Simulation summary

crystal  space group  theory  calculated smallest direct gap [eV]  shear modulus (Hill average) [GPa]  Young's modulus (Hill average) [GPa]  Poisson's ratio (Hill average)  longitudinal speed of sound in a polycrystal [km/s]  transverse speed of sound in a polycrystal [km/s]
Cs2NaLiZn2Se4  C222  LC-ωPBE  7.474  17.62  43.64  0.239  3.322  1.946